{"compound": "orthorhombic HfNAt", "space_group": "Pmmn", "system": "ultrathin sheet, 2-layer slab", "method": "SCAN+rVV10", "CBM depth below vacuum [eV]": 3.84}
{"compound": "rhombohedral KO₃Br", "space_group": "R3m", "system": "(112̄0) slab, 5.9 Å thin film", "method": "r²SCAN", "CBM depth below vacuum [eV]": 2.00}
{"compound": "trigonal RbCrVCl₆", "space_group": "P312", "system": "(112̄0) slab, 9.3 Å thin film", "method": "GGA-PBEsol", "CBM depth below vacuum [eV]": 4.78}
{"compound": "monoclinic Ga₃Al₂P₅", "space_group": "C2", "system": "(100) slab, 12.9 Å thin film", "method": "HSE", "CBM depth below vacuum [eV]": 3.32}
{"compound": "trigonal BeZn₂Se₂Te", "space_group": "P3m1", "system": "(112̄0) slab, 8.0 Å thin film", "method": "GGA-PBEsol", "CBM depth below vacuum [eV]": 3.53}
{"compound": "Hf2VS4Se2", "space_group": "C2/m", "system": "sheet, 2 layers", "method": "HSE06+D3(BJ)", "remark": "doubtful", "CBM depth below vacuum [eV]": 5.69}
{"compound": "GaAlAsSb", "space_group": "Pmm2", "system": "(010) surface, 10.5 Å film", "method": "r²SCAN", "CBM depth below vacuum [eV]": 4.19}
{"compound": "trigonal Ca₂PbI₆", "space_group": "P3̄1m", "system": "ultrathin sheet, 1 layer thick", "method": "HISS+SOC", "CBM depth below vacuum [eV]": 3.46}
{"compound": "In2GaP2Sb", "space_group": "I-4m2", "system": "(100) surface, 4.2 Å film", "method": "GGA-PBEsol", "CBM depth below vacuum [eV]": 4.08}
{"compound": "hexagonal BaMo₃Te₃", "space_group": "P6₃/m", "system": "(0001) slab, 4.6 Å thin film", "method": "GGA-PBEsol", "CBM depth below vacuum [eV]": 3.89}
{"compound": "rhombohedral HfZrSnS₆", "space_group": "R3", "system": "ultrathin sheet, 1 layer thick", "method": "rVV10", "CBM depth below vacuum [eV]": 6.05}
{"compound": "orthorhombic IrSbS", "space_group": "Pca2₁", "system": "(100) slab, 12.1 Å thin film", "method": "TASK", "CBM depth below vacuum [eV]": 4.33}
{"compound": "PoHgSe2", "space_group": "C2/m", "system": "sheet, 1 layer", "method": "rVV10", "CBM depth below vacuum [eV]": 4.06}
{"compound": "BaSbO2Cl", "space_group": "Cmcm", "system": "(100) surface, 5.8 Å film", "method": "GGA-PBEsol", "CBM depth below vacuum [eV]": 3.66}
{"compound": "half-Heusler NaCdAs", "system": "(110) slab, 4.6 Å thin film", "method": "HSE", "CBM depth below vacuum [eV]": 2.56}
{"compound": "monoclinic Ga₂Al₃P₅", "space_group": "C2", "system": "(100) slab, 8.6 Å thin film", "method": "PBEsol+D3(BJ)", "CBM depth below vacuum [eV]": 4.53}
{"compound": "monoclinic InSbS", "space_group": "C2/m", "system": "ultrathin sheet, 4-layer slab", "method": "rVV10", "CBM depth below vacuum [eV]": 4.37}
{"compound": "orthorhombic MgPb₂SSe₂", "space_group": "Imm2", "system": "(100) slab, 10.2 Å thin film", "method": "DFT-LDA", "CBM depth below vacuum [eV]": 4.31}
{"compound": "CdO (cadmium monoxide)", "system": "film, in (101) orientation,, about 10 Å thick, with zinc in place of the outermost cadmium", "method": "HLE17", "CBM depth below vacuum [eV]": 5.26}
{"compound": "CdGaSbTe", "space_group": "R3m", "system": "(11-20) surface, 6.6 Å film", "method": "GGA-PBEsol", "CBM depth below vacuum [eV]": 4.45}
{"compound": "Hf₂PtSe₃Te₃", "system": "ultrathin sheet", "method": "WC", "CBM depth below vacuum [eV]": 4.56}
{"compound": "orthorhombic YBO₂Se", "space_group": "Cmc2₁", "system": "(100) slab, 8.4 Å thin film", "method": "r²SCAN", "CBM depth below vacuum [eV]": 2.24}
{"compound": "Pb2Cd2S3Te", "space_group": "Cm", "system": "(010) surface, 8.2 Å film", "method": "r²SCAN", "CBM depth below vacuum [eV]": 3.24}
{"compound": "orthorhombic CsNaPtAs₂", "space_group": "Cmcm", "system": "(100) slab, 6.8 Å thin film", "method": "r²SCAN", "CBM depth below vacuum [eV]": 0.73}
{"compound": "VPt3S2Se6", "system": "sheet", "method": "mBEEF", "CBM depth below vacuum [eV]": 5.20}
{"compound": "NaAg2AsO4", "space_group": "I-42m", "system": "(100) surface, 9.9 Å film", "method": "HISS", "CBM depth below vacuum [eV]": 4.35}
{"compound": "SiGe", "space_group": "P4122", "system": "(001) surface, 12.5 Å film, hydrogen-capped", "method": "GGA-PBEsol", "CBM depth below vacuum [eV]": 3.81}
{"compound": "orthorhombic In₂HfO₅", "space_group": "Cmcm", "system": "(001) slab, 5.4 Å thin film", "method": "MVS", "CBM depth below vacuum [eV]": 3.03}
{"compound": "trigonal Hf₃S₅Te", "space_group": "P31m", "system": "ultrathin sheet, 1 layer thick", "method": "r²SCAN", "CBM depth below vacuum [eV]": 4.91}
{"compound": "orthorhombic IrF₄ (iridium(IV) fluoride)", "space_group": "Fdd2", "system": "(010) slab, 9.5 Å thin film", "method": "r²SCAN", "CBM depth below vacuum [eV]": 7.13}
{"compound": "trigonal Ga₃NPSb", "space_group": "P3m1", "system": "(112̄0) slab, 5.6 Å thin film", "method": "v2-sregTM", "CBM depth below vacuum [eV]": 4.43}
{"compound": "monoclinic CdZnS₂", "space_group": "Cm", "system": "(010) slab, 7.9 Å thin film", "method": "HSE", "CBM depth below vacuum [eV]": 3.65}